First-principles data

r²SCAN predicts that Pd2CuZn3Ga3 (P-62m) has a nearest neighbours (Cu–Zn) of 2.49 Å, a nearest neighbours (Pd–Zn) of 2.60 Å and a nearest neighbours (Cu–Ga) of 2.64 Å. HSE gives CaAt$_2$ (No. 164) a computed least direct gap of 3.82 eV, a computed band gap with spin-orbit coupling of 2.84 eV and a computed least direct gap with spin-orbit coupling of 2.84 eV.